Computed values

## hexagonal PdAuRe<sub>2</sub>N<sub>4</sub> [No. 187]
r2SCAN results
B<sub>0</sub>: 282 GPa

## rhombohedral Mn<sub>3</sub>Ge<sub>2</sub>O(PO<sub>4</sub>)<sub>6</sub> [No. 148]
r²SCAN+U results
B<sub>0</sub>: 65 GPa

## tetragonal Hf<sub>2</sub>Os<sub>3</sub>Ga<sub>2</sub> [No. 139]
r2SCAN results
B<sub>0</sub>: 227 GPa

## cubic PtTlPb [No. 216]
r²SCAN+rVV10 results
B<sub>0</sub>: 81 GPa

## rhombohedral KBa<sub>7</sub>Sb<sub>3</sub>Te<sub>3</sub> [No. 146]
r²SCAN+rVV10 results
B<sub>0</sub>: 29 GPa

## tetragonal FrScO<sub>2</sub> [No. 129]
r²SCAN+rVV10 results
B<sub>0</sub>: 44 GPa

## hexagonal KNbO<sub>2</sub> [No. 187]
r2SCAN results
B<sub>0</sub>: 153 GPa

## Al6CrV4SiO24 [P1]
r2SCAN results
B<sub>0</sub>: 110 GPa

## orthorhombic Cu<sub>2</sub>Sc<sub>2</sub>O<sub>5</sub> [No. 33]
r²SCAN+U+rVV10 results
B<sub>0</sub>: 158 GPa

## hexagonal Hf<sub>2</sub>BBi [No. 194]
r²SCAN+rVV10 results
B<sub>0</sub>: 122 GPa

## Nb7Ir2B10 [Cmmm]
r2SCAN results
B<sub>0</sub>: 291 GPa

## monoclinic Sr<sub>3</sub>Mg<sub>4</sub>ON<sub>4</sub> [No. 10]
r2SCAN results
B<sub>0</sub>: 89 GPa

## Hf8CN4 [R-3m]
r2SCAN results
B<sub>0</sub>: 205 GPa

## CuAl3PN5 [C2221]
r2SCAN results
B<sub>0</sub>: 218 GPa

## Heusler Ni2TiGa [Fm-3m]
r2SCAN results
B<sub>0</sub>: 185 GPa

## orthorhombic RuAlSb [No. 64]
r²SCAN+rVV10 results
B<sub>0</sub>: 127 GPa

## tetragonal Y<sub>5</sub>Ni<sub>8</sub>Rh<sub>4</sub> [No. 119]
PBEsol results
B<sub>0</sub>: 140 GPa

## Sc2GaSi2 [P4/mbm]
r2SCAN results
B<sub>0</sub>: 99 GPa

## triclinic LiSr<sub>4</sub>Pt<sub>6</sub>AlF<sub>36</sub> [No. 1]
r2SCAN results
B<sub>0</sub>: 21 GPa

## TiNb3Co4Ge4 [P-43m]
r2SCAN results
B<sub>0</sub>: 185 GPa

## Ba8Hf3Sb4O24 [Pm-3m]
r2SCAN results
B<sub>0</sub>: 141 GPa

## rhombohedral Ta<sub>7</sub>Te<sub>4</sub>Se<sub>9</sub> [No. 146]
r2SCAN results
B<sub>0</sub>: 54 GPa

## monoclinic MoSi<sub>2</sub>O<sub>7</sub> [No. 9]
r2SCAN results
B<sub>0</sub>: 20 GPa

## hexagonal Tb<sub>2</sub>Co<sub>2</sub>I [No. 194]
r2SCAN results
B<sub>0</sub>: 60 GPa